Computed values

We ran transition-state theory on ωB97M-V//r2SCAN+rVV10 on the reaction O-H* + Hf(NO3)4 → O-Hf(NO3)3* + HNO3 at a full inhibitor layer of (dimethylamino)trimethylsilane (bound by SiMe3(NMe2) + H* → SiC3H9* + C2H7N; 2.8 per nm²), less one molecule per cell, on amorphous SiO2 surface with an OH density of 4.1 nm⁻² (A = 1.45 nm², P = 10 Pa) (remark: not checked against measurements; one patch of a glass that a learned potential made; the slab has a lower form; with estimated vibrations) and found that its log10(net TOF / s⁻¹) at 150 °C, without competing reactions is 1.5, its log10(net TOF / s⁻¹) at 250 °C, without competing reactions is 1.7 and its log10(net TOF / s⁻¹) at 350 °C, without competing reactions is 1.7.
We ran transition-state theory on r2SCAN+rVV10 on the reaction ethanedithiol → C2H5S2* + H* (by S-H scission, opening one of the surface's Si-N bonds; ethanedithiol = 1,2-ethanedithiol) on a-Si3N4 with 4.3 NH2/nm² and 4.3 NH/nm² (A = 1.16 nm², P = 10 Pa) (remark: this method missed its lab check on sticking probabilities; a lower path may exist; its edge-sharing tetrahedra may be unusually reactive; one patch of a glass that a learned potential made; the product can fall back, so it assumes a further step that takes 1 s; the slab has a lower form; with estimated vibrations) and found that its log10(net TOF / s⁻¹) at 150 °C, without competing reactions is -7.1, its log10(net TOF / s⁻¹) at 250 °C, without competing reactions is -8.5, its log10(net TOF / s⁻¹) at 350 °C, without competing reactions is -9.5 and its log10(net TOF / s⁻¹) at 450 °C, without competing reactions is -10.1.
We ran transition-state theory on rev-vdW-DF2//r2SCAN+rVV10 on the reaction Hf(NO3)4 → HfN4O12* (with its ring open) at a full inhibitor layer of acetylacetone (enol) (bound by Hacac → C5H7O2* + ½ H2; 2.7 per nm²) on pristine Cu(111) (A = 1.48 nm², P = 10 Pa) (remark: not checked against measurements; the inhibitors move aside, over an unknown barrier; with estimated vibrations) and found that its log10(net TOF / s⁻¹) at 150 °C, without competing reactions is 4.1, its log10(net TOF / s⁻¹) at 250 °C, without competing reactions is 4.0 and its log10(net TOF / s⁻¹) at 350 °C, without competing reactions is 4.0.
We ran transition-state theory on rev-vdW-DF2//r2SCAN+rVV10 on the reaction AlMe2(OiPr) → AlC4H10O* + CH3* (AlMe2(OiPr) = isopropoxodimethylaluminium) at a full inhibitor layer of butanethiol (bound by BuSH → C4H9* + S* + ½ H2; 2.7 per nm²), less one molecule per cell, on pristine W(110) (A = 1.48 nm², P = 10 Pa) (remark: not checked against measurements; the product can fall back, so it assumes a further step that takes 1 s; with estimated vibrations) and found that its log10(net TOF / s⁻¹) at 150 °C, without competing reactions is 0.6, its log10(net TOF / s⁻¹) at 250 °C, without competing reactions is 0.5 and its log10(net TOF / s⁻¹) at 350 °C, without competing reactions is 0.3.
When the reaction [O]* + MoO2Cl2 → Cl* + [O]MoO2Cl* at a full inhibitor layer of butanoic acid (bound by nPrCOOH → C4H7O* + O* + ½ H2; 3.9 per nm²) on pristine Mo(110) (A = 1.54 nm², P = 10 Pa) is calculated with transition-state theory on rev-vdW-DF2//r2SCAN+rVV10 (remark: not checked against measurements; the product can fall back, so it assumes a further step that takes 1 s; with estimated vibrations), the log10(net TOF / s⁻¹) at 250 °C, without competing reactions is -0.9, the log10(net TOF / s⁻¹) at 400 °C, without competing reactions is -3.9 and the log10(net TOF / s⁻¹) at 550 °C, without competing reactions is -5.7.
We ran transition-state theory on r2SCAN+rVV10 on the reaction HfCp(NMe2)3 → C11H22HfN3* + H* (by C-H scission; HfCp(NMe2)3 = (cyclopentadienyl)tris(dimethylamido)hafnium) at a full inhibitor layer of 1-hexyne (bound by BuCCH → C6H9* + ½ H2; 6.3 per nm²), less one molecule per cell, on pristine Ru(0001) (A = 1.57 nm², P = 10 Pa) (remark: not checked against measurements; from a constrained structure, not a true saddle; the final products' energy is unknown; with estimated vibrations) and found that its log10(net TOF / s⁻¹) at 150 °C, without competing reactions is -56.5, its log10(net TOF / s⁻¹) at 250 °C, without competing reactions is -47.0 and its log10(net TOF / s⁻¹) at 350 °C, without competing reactions is -40.6.
When the reaction O-[C3H9Si]* + MoCp2H2 → O-MoH(C5H5)2* + [C3H9Si]H (MoCp2H2 = bis(cyclopentadienyl)dihydridomolybdenum) at a full inhibitor layer of (dimethylamino)trimethylsilane (bound by SiMe3(NMe2) + H* → SiC3H9* + C2H7N; 2.7 per nm²) on amorphous Al2O3 with 7.2 OH per nm² (1.11 nm² cell, gas at 10 Pa) is calculated with transition-state theory on HSE06-D3(BJ)//r2SCAN+rVV10 (remark: not checked against measurements; from a constrained structure, not a true saddle; one patch of a glass that a learned potential made; the slab has a lower form; with estimated vibrations), the log10(net TOF / s⁻¹) at 150 °C, without competing reactions is -35.7, the log10(net TOF / s⁻¹) at 250 °C, without competing reactions is -29.1 and the log10(net TOF / s⁻¹) at 350 °C, without competing reactions is -24.5.
When the reaction Hf(NMe2)4 → C8H23HfN4* + H* (by C-H scission; Hf(NMe2)4 = tetrakis(dimethylamido)hafnium) at a full inhibitor layer of pyridine (bound by pyridine → C5H4N* + H*; 3.8 per nm²), less one molecule per cell, on bare C54 TiSi2(001) surface (A = 1.57 nm², P = 10 Pa) is calculated with transition-state theory on optB88-vdW//r2SCAN+rVV10 (remark: not checked against measurements; assumes that the H is carried off; from a constrained structure, not a true saddle; its electronic state is in doubt; the slab has a lower form; with estimated vibrations), the log10(net TOF / s⁻¹) at 150 °C, without competing reactions is -15.5, the log10(net TOF / s⁻¹) at 250 °C, without competing reactions is -13.9 and the log10(net TOF / s⁻¹) at 350 °C, without competing reactions is -12.8.